Simulation summary

[ωB97M-V//r2SCAN+rVV10] amorphous HfO₂ at zero adsorbate coverage, etch step Cl2(g) → Cl (on 1 Hf and 1 O) + Cl (on 1 Hf) (Cl2 breaking its Cl-Cl bond), 1.19 nm² cell (remark: not checked against measurements; one patch of a glass that a learned potential made): adsorption energy before reaction (negative if bound) = -0.62 eV, reaction energy (from the separated reactants to the product) = -1.55 eV
[r2SCAN+SOC + Boltzmann transport with a constant mean free path] Au2TiAl (Fm-3m), r2SCAN structure (remark: the same calculation in r2SCAN missed its lab check; the lattice has imaginary phonons at 295 K in one or more functionals): apparent carrier density from the size of the mean Hall coefficient at 295 K = 1.61 ×10²² cm⁻³, Hall mobility at 295 K per nm of mean free path = 2.86 cm²/(V s)
[r2SCAN + harmonic transition-state theory] molybdenum (Im-3m), Pᵢ migration, under 1 bar each of PH3 and H2, as if the solution stayed dilute and no compound formed (remark: not checked against measurements; the barrier differs much at the rougher settings that chose the path): log10 of the permeability in atoms/(m s) (100 °C) = -34.1, log10 of the permeability in atoms/(m s) (400 °C) = -9.0, log10 of the permeability in atoms/(m s) (800 °C) = 2.8
[HSE06] InGaZnO4 (P2/m), Mg on Zn's site next to interstitial F, Ga and Zn ordered in rows, charge 0, spin 1/2, about C1 symmetry, nucleus: Mg with 1 F at 1.88 Å and 5 O at 1.96 to 2.18 Å, part of the defect, 2.18 Å from the atom with the most spin (remark: a lower, rearranged state exists; the isotropic part lacks core polarization): isotropic ²⁵Mg hyperfine coupling a = 0.91 MHz, axial ²⁵Mg hyperfine coupling b (A∥ = a + 2b) = -0.41 MHz
[r2SCAN+rVV10] Si₀.₅Ge₀.₅(100)-(2×1), with one F on each dimer atom, etch step (*Si)2(*SiF)GeF + F2(g) → (*Si)2GeF2 + *SiF2 (F2 breaking the Ge-Si dimer bond), at a site where one Ge atom starts bonded to F at 1.74, Si at 2.40, Si at 2.41, Si at 2.46 Å, 1.22 nm² cell (remark: not checked against measurements; one random arrangement of the alloy): reaction energy (from the separated reactants to the product) = -7.71 eV
[LDA] wurtzite Al0.75Sc0.25N with Gd on 16.7% of the cation sites, stress-free, one quasi-random Al28Sc12Gd8N48 cell (remark: the same calculation in r2SCAN+rVV10 missed its lab check): electromechanical coupling kt² = 21.8 %
[scalar-relativistic r2SCAN] an isolated pair of neutral Ne and Na atoms, lowest electronic state found, spin-unrestricted: expectation value of S² (0.8 Å apart) = 0.76, expectation value of S² (0.9 Å apart) = 0.75, expectation value of S² (1 Å apart) = 0.75, expectation value of S² (1.1 Å apart) = 0.75, expectation value of S² (1.2 Å apart) = 0.75, expectation value of S² (1.3 Å apart) = 0.75
[RPBE//rev-vdW-DF2] SiHBr₂ on Si-terminated tetragonal WSi₂(112) (remark: the same calculation in rev-vdW-DF2 missed its lab check; some starts fell apart, so it may be short-lived): formation energy (against HBr(g), SiH4(g) and H2(g)) = -1.93 eV
[ωB97M-V//ωB97X-D3(BJ)] gas-phase ion-pair formation e⁻ + GaCl(NEtMe) → GaCl⁻ + NEtMe⁺ (rearranged) + e⁻ (remark: not checked against measurements): thermochemical threshold energy at 0 K = 5.76 eV
[transition-state theory on r2SCAN+rVV10 (no better than guessing on published processes)] bare C54-TiSi₂(001) vs. a-SiO₂ (4.1 OH/nm²), initial uptake of tricarbonyl(trimethylenemethane)ruthenium after the inhibitor pyridine (100 Pa; a full layer wherever it stays), precursor at 10 Pa (remark: this method missed its lab check on sticking probabilities; first steps on ideal surfaces, not a film's selectivity; one patch of a glass that a learned potential made; the reference surface relaxed to a lower form; the slab has a lower form; this approach missed its lab check on selectivity; uptake on TiSi2(001) is rough): log10 of the uptake rate on TiSi2(001) over that on SiO2 (150 °C) = -20.4
[r2SCAN+rVV10 on rescaled rev-vdW-DF2 geometries] Mg-doped Pd(100) (one substitutional Mg in the topmost layer) (remark: the same calculation in rev-vdW-DF2 missed its lab check on pure metals): substitution energy (Mg taken from solid Mg, Pd returned to solid Pd) = -2.10 eV, segregation energy (from the like site 3.9 Å deep, negative if this site is favored) = 0.04 eV
[r2SCAN] polar orthorhombic (Pca21) ZrO₂ with Al on 3.12% of the cation sites and F on 1.56% of the anion sites, stress-free, one quasi-random Zr31AlO63F cell, uniform polarization reversal with oxygen crossing the cation planes, through Pbcm (remark: the same calculation in r2SCAN+rVV10 missed its lab check; real films switch at far lower fields): intrinsic coercive field from the path's steepest slope (forward) = 13.2 MV/cm, intrinsic coercive field from the path's steepest slope (backward) = 13.2 MV/cm
[r2SCAN ΔSCF] amorphous In-Ga-Zn-O (In:Ga:Zn = 1:1:2), Ga atom (neighbours O at 1.82, 1.83 and 1.85 Å; H at 1.67 Å; nearest metal Zn at 2.97 Å; 1.67 Å from the defect) at an O vacancy holding one H (charge -1; as H on metal; the missing O was bonded to 1 Ga and 2 Zn; nearest metals Ga at 1.8 Å, Zn at 2.0 Å, Zn at 2.6 Å, Zn at 3.2 Å and Zn at 3.7 Å) (remark: not checked against measurements; a learned potential made the glass; it may ionize in a larger cell; metals trap two of the electrons, and in HSE06 such forms are almost never as stable as charge +1; includes a lasting rearrangement of the glass; without the cell's charged background, about 0.2 eV higher per unit of positive charge): core-level Ga 2p binding-energy shift (relative to its element's mean in the defect-free film) = 0.35 eV
[r2SCAN+rVV10] amorphous phase of SiO₂, one H2O molecule, at one cell's lowest site, centred 2.69 Å from the nearest atom of the undisturbed glass, closest contact H to O 2.06 Å, at rest (remark: a learned potential made the glass): Bader charge of the molecule = -0.01 e, longest bond length in the molecule = 0.968 Å, largest displacement of an atom of the glass = 0.17 Å, strain energy of the glass = 0.05 eV
[r2SCAN+rVV10] amorphous Al₂O₃ with 7.2 OH/nm², reaction AcOH → OAc* + H* (by O-H scission; AcOH = acetic acid), 1.11 nm² cell (remark: not checked against measurements; one patch of a glass that a learned potential made; the slab has a lower form): reaction energy (from the separated reactants to the adsorbed products, with the surface annealed) = -1.46 eV
[r2SCAN+rVV10] hydroxylated bixbyite In2O3(111), with 3.4 bridging OH per nm², loss peak (mostly the O-H stretch of OH bonded to two In) in the infrared difference spectrum (after less before, reacting groups only, field normal to the surface, 20 cm-1 line width) of the step O-H* + SiMe3(NMe2) → O-SiMe3* + HNMe2, 1.8 nm² cell (remark: such values missed their lab check in r2SCAN+rVV10; noisy force constants; the product may have lower forms): harmonic wavenumber = 3801 cm-1
[rev-vdW-DF2 on r2SCAN+rVV10 geometries] single Sr adatom on a free-standing pristine hexagonal SiO₂ bilayer (remark: the same calculation in r2SCAN+rVV10 missed its lab check): binding energy (at its deepest site, against the free atom, positive if bound) = 0.45 eV, energy relative to the free atom (at the transition state for passing through) = 1.16 eV
[r2SCAN on HSE06 geometries] rutile TiO2 (P42/mnm), Mg on Ti's site, charge -1, spin 1/2, about Cs symmetry, nucleus: O with 1 Mg at 2.08 Å and 2 Ti at 2.08 to 2.10 Å, with the most spin (remark: this charge is never the stable one): quadrupole coupling eQVzz/h of ¹⁷O = -13.4 MHz, net spin on the atom (in its Voronoi cell) = 0.812 electrons
[HSE06] O vacancy with one extra N atom near the interface between (001)-oriented bixbyite In₂O₃ and an amorphous Al₂O₃ overlayer, 1.2 Å into the amorphous Al2O3 from interface 1 (remark: one site in one model): net spin moment (charge state 0) = 1 μB, length of the N atom's shortest bond, to Al (charge state 0) = 1.88 Å, intrinsic atomic orbital (IAO) charge of the N atom (charge state 0) = -0.74 e, largest Hirshfeld spin of one atom, on N (charge state 0) = 0.79 μB
[HSE06-D3(BJ)//r2SCAN+rVV10] amorphous Si₃N₄ surface with 4.3 NH₂ nm⁻² and 4.3 NH nm⁻², reaction [C5H7O2]* + Mo(PhEt)2 → [C5H7O2]Mo(PhEt)* + PhEt (Mo(PhEt)2 = bis(ethylbenzene)molybdenum) at a full inhibitor layer of acetylacetone (enol) (bound by Hacac + NH2* → C5H7O2* + NH3; 3.4 per nm²), less one molecule per cell,, 1.16 nm² cell (remark: not checked against measurements; from a constrained structure, not a true saddle; its edge-sharing tetrahedra may be unusually reactive; one patch of a glass that a learned potential made; the slab has a lower form; the top may be a constrained point on the way into the layer): transition-state energy (relative to the separated reactants) = 0.75 eV
[HSE06 on r2SCAN geometries] a-Ga-Zn-O (cation ratio Ga:Zn = 2:1), H atom (neighbours Ga at 1.57 Å (which has 3 O), Zn at 1.88 Å (4 O); nearest O at 2.61 and 2.62 Å) at an O vacancy holding one H (charge +1; as H on metal; the missing O was bonded to 2 Ga and 1 Zn; nearest metals Ga at 1.8 Å, Zn at 2.0 Å, Ga at 2.5 Å, Zn at 3.1 Å and Ga at 3.3 Å) (remark: such values missed their lab check, which had only other elements; a learned potential made the glass): quadrupole coupling C_Q of ²H = 0.098 MHz, field-gradient asymmetry η = 0.04
[B2GP-PLYP-D3(BJ)//ωB97X-D3(BJ)] gas-phase dissociative electron attachment e⁻ + ZnEt(SH) → Zn(SH) + C2H5⁻ (remark: not checked against measurements): thermochemical threshold energy at 0 K = 3.16 eV
[r2SCAN on r2SCAN+rVV10 geometries] TiN(111) with a mixed O/OH termination (O:OH = 2:1) filling all sites of the next N layer, C atom (in C2H7N, which has no bond to the surface; bonded to 3 H and N; one of 2 alike) of reacted Sn(NMe2)4 (split into C6H20N3Sn (with H2 from the slab, with no bond to the surface) and C2H7N (with H from the slab, with no bond to the surface)), coverage 1.08 per nm² (remark: an idealized termination; other products may be lower; the hole is probably overscreened in this small cell): Bader charge of C (with the core hole, counting its charge) = -0.79 e, adsorbate's gain of Bader electrons with the core hole (which overstates the charge transfer) = 0.32
[r2SCAN+rVV10] H₂S adsorbed on GaN(10-10), with one F on each top Ga and one H on each top N, coverage 1.01 per nm², intact: deformation energy of the surface = 0.03 eV, deformation energy of the adsorbate = 0.00 eV, interaction energy of the deformed adsorbate and surface = -0.55 eV, nonlocal dispersion term of the adsorption energy = -0.15 eV, zero-point energy change on adsorption = 0.06 eV, highest harmonic wavenumber of the adsorbate = 2687 cm-1